Computed values

## InGaZnO4 (IGZO) (P2/m), Ga-site vacancy, ordered cations, spin moment of 1 μB in the 0 charge state and 0 μB in the -1 charge state
r2SCAN meta-GGA results
remark: one charge is never the lowest (negative U); the same atoms are lower as another defect; the spin is unsure; the carrier changes its orbital on the way; such barriers missed their lab check, and real ones can be far lower
classical capture barrier from the configuration-coordinate curves (electron capture at charge 0): 0.02 eV
Marcus capture barrier (electron capture at charge 0): 0.00 eV
Marcus capture barrier (hole capture at charge -1): 0.01 eV

## 4H-silicon carbide (P63mc), substitutional Pd impurity at the Si site, h configuration on the Si sublattice, M(q = -1) = 3 μ_B, M(q = -2) = 2 μ_B
HSE06 hybrid DFT results
remark: from an extrapolated curve; such barriers missed their lab check, and real ones can be far lower
classical capture barrier from the configuration-coordinate curves (electron capture at charge -1): 0.10 eV

## monoclinic HfO2 (P21/c), Li on Hf's site, net spin 1 μB at charge -2 and 0 μB at charge -3
HSE06 hybrid DFT results
remark: one charge is never the lowest (negative U); the host also self-traps holes; from an extrapolated curve; such barriers missed their lab check, and real ones can be far lower
classical capture barrier from the configuration-coordinate curves (hole capture at charge -3): 0.01 eV
Marcus capture barrier (hole capture at charge -3): 0.00 eV

## diamond cubic silicon (Fd-3m), Ag–H defect pair (Ag_Si–H_i), M_tot = 1 μ_B at q = +1, M_tot = 2 μ_B at q = 0
HSE06 hybrid DFT results
remark: the spin is unsure; from an extrapolated curve; such barriers missed their lab check, and real ones can be far lower
classical capture barrier from the configuration-coordinate curves (hole capture at charge 0): 0.02 eV